PBEsol+D3(BJ) gives the Au-Zn-Ga compound Au2ZnGa3 (space group P4_2/mcm) (remark: doubtful: it includes the strain energy of another functional's geometry) an energy relative to the Pn-3m order of 6.998 meV/atom.